Simulation summary

1. BH$_{2}$OC(CH$_{3}$)(CHC(CH$_{3}$)(O)) adsorbed on the Mo (321) facet: rev-vdW-DF2 ΔZPE of adsorption -0.17 eV, total net Bader charge summed over the adsorbate atoms -1.74 e, ΔΦ (after minus before adsorption) at one adsorbate per 1.11 nm² -0.32 eV, highest harmonic wavenumber of the adsorbate 3082 cm-1